* V3LaO6 in P212121: r2SCAN+U density 5.56 g/cm³, energy above competing phases 30 meV/atom
* CdCuO2 in I4/mcm: r2SCAN+U density 7.26 g/cm³, energy above competing phases 93 meV/atom
* TaAuSbS5 in P4/nmm: r2SCAN+rVV10 density 5.26 g/cm³, energy above competing phases 310 meV/atom, cohesive energy 4.07 eV/atom, states at Fermi level 0.33 per eV per atom
* BaNi2Cl6 in P21/c: r2SCAN+U density 3.49 g/cm³, energy above competing phases 31 meV/atom
* TiPd2TlO5 in P-3m1: r²SCAN density 6.15 g/cm³, energy above competing phases 175 meV/atom, cohesive energy 4.67 eV/atom, states at Fermi level 0.25 per eV per atom
* Ir3Si2 in P-3m1: r²SCAN density 14.89 g/cm³, cohesive energy 6.82 eV/atom, states at Fermi level 0.196 per eV per atom; vs measured: Ir3Si2 (hexagonal, P63/mmc): density 15.22 g/cm³
* Ta2MgLa2Ca3O12 in P1: r²SCAN density 6.22 g/cm³, energy above competing phases 16 meV/atom, cohesive energy 6.70 eV/atom
* PdTi2BaAs4 in Pbcm: r²SCAN density 6.04 g/cm³, energy above competing phases 104 meV/atom, cohesive energy 4.26 eV/atom, states at Fermi level 0.47 per eV per atom
* BeGeN2 in Pna21: r²SCAN density 4.96 g/cm³, cohesive energy 5.08 eV/atom
* MoSn2O4 in P4/nmm: r2SCAN+rVV10 density 6.24 g/cm³, energy above competing phases 276 meV/atom, cohesive energy 4.96 eV/atom, states at Fermi level 0.19 per eV per atom
* Mg19SiN10Te2 in P63/mmc: r²SCAN density 3.11 g/cm³, cohesive energy 3.54 eV/atom
* CrO3 in Ama2: r2SCAN+U+rVV10 density 3.02 g/cm³, energy above competing phases 114 meV/atom; vs measured: density 2.81 g/cm³ (orthorhombic)
* SnGeO in Cmcm: r2SCAN+rVV10 density 6.09 g/cm³, energy above competing phases 63 meV/atom, cohesive energy 4.37 eV/atom, states at Fermi level 0.03 per eV per atom
* Cu2RhTi2Ge2Si2 in P4mm: r²SCAN density 6.74 g/cm³, energy above competing phases 114 meV/atom, cohesive energy 4.84 eV/atom, states at Fermi level 0.59 per eV per atom
* CaVO2 in R-3m: r2SCAN+U density 4.40 g/cm³, energy above competing phases 26 meV/atom
* WBa2S5 in P21/c: r²SCAN density 4.27 g/cm³, energy above competing phases 30 meV/atom, cohesive energy 4.90 eV/atom
* Ga2PtCoO6 in Pnnm: r2SCAN+U density 7.66 g/cm³, energy above competing phases 25 meV/atom
* CrGa2Te4 in P-3m1: r2SCAN+rVV10 density 5.65 g/cm³, cohesive energy 3.21 eV/atom, states at Fermi level 0.35 per eV per atom
* Mg2TiCN4 in P63/mmc: r2SCAN+rVV10 density 3.44 g/cm³, energy above competing phases 34 meV/atom, cohesive energy 5.61 eV/atom
* FeO3 in I222: r2SCAN+U density 3.24 g/cm³, energy above competing phases 335 meV/atom
* FeLiAsO4 in Fdd2: r2SCAN+U density 3.32 g/cm³
* Ga4O3 in Pbca: r²SCAN density 5.16 g/cm³, energy above competing phases 53 meV/atom, cohesive energy 4.30 eV/atom, states at Fermi level 0.03 per eV per atom
* SrPtZn4 in P-6m2: r²SCAN density 8.23 g/cm³, energy above competing phases 44 meV/atom, cohesive energy 2.67 eV/atom, states at Fermi level 0.51 per eV per atom
* WBi2O7 in Pca21: r2SCAN+rVV10 density 8.36 g/cm³, energy above competing phases 50 meV/atom, cohesive energy 5.01 eV/atom
* CsNaPbF6 in P312: r2SCAN+rVV10 density 4.24 g/cm³, energy above competing phases 42 meV/atom, cohesive energy 3.76 eV/atom
* Cr4Si3 in C2/m: r²SCAN density 4.74 g/cm³, energy above competing phases 236 meV/atom, cohesive energy 3.98 eV/atom, states at Fermi level 0.41 per eV per atom
* VO2(B) in C2/m: r2SCAN+U density 4.04 g/cm³, energy above competing phases 8 meV/atom, states at Fermi level 0.25 per eV per atom; vs measured: density 4.05 g/cm³ (VO2(B))
* LaBiO2 in R-3m: r2SCAN+rVV10 density 7.54 g/cm³, energy above competing phases 155 meV/atom, cohesive energy 5.60 eV/atom, states at Fermi level 0.14 per eV per atom
* In4As2S3 in P1: r2SCAN+rVV10 density 4.70 g/cm³, energy above competing phases 61 meV/atom, cohesive energy 3.41 eV/atom
* Co3TcTh2 in R-3m, no spin: r²SCAN density 12.37 g/cm³, cohesive energy 5.35 eV/atom, states at Fermi level 1.553 per eV per atom
* γ-Mg2SiO4: r²SCAN density 3.57 g/cm³, energy above competing phases 55 meV/atom, cohesive energy 5.80 eV/atom; vs measured: density 3.563 g/cm³ (ringwoodite)
* MoGaYO6 in Pc: r²SCAN density 5.45 g/cm³, energy above competing phases 156 meV/atom, cohesive energy 5.81 eV/atom